First-principles data

slab of orthorhombic Hf0.5Zr0.5O2 between the (001) faces of two tungsten electrodes, with a further 6.0 O atoms per square nanometre, Zr atom (bonded to 7 O at 2.04 to 2.49 Å; 2.9 Å from the defect's centre; 2.4 Å into the orthorhombic Hf0.5Zr0.5O2 from the electrode's outer plane that the polarization points towards) at a W vacancy (in the electrode's outer plane that the polarization points towards) in a stack / r²SCAN ΔSCF (remark: atoms' shifts narrowly missed their lab check; one small model of the interface; the stack has a lower, rebuilt form; includes a wider rearrangement of the stack; atoms move off their sites; a final state screened by an electron from the metal, up to 1 eV under the poorly screened one; the oxide's binding energies are probably too high) / difference of the Zr 3d binding energy from that of gaseous ZrF4 (the solid's counted from the Fermi level, and the gas's from the vacuum level) -8.87 eV